Computed values

Within DFT-r2SCAN, La3Au2Ga9 in Immm is found to have a density of states at the Fermi level with spin-orbit coupling of 0.36 per eV per atom.